Task: estimate the r²SCAN+rVV10 result for the reaction In(CH3)3(g) → In(CH3)2* + CH3* (dissociative adsorption; In(CH3)2 goes to the As atom and CH3 to the In atom) at a threefold atom at the trench's edge and the dimer atom that it bears (bare In and bare As) on clean InAs(001)-β2(2×4) (2.96 nm² cell).
Answer: ZPE correction to the adsorption energy of the unreacted adsorbed state 0.02 eV and zero-point correction to ΔE_rxn, from the separated reactants to the product 0.04 eV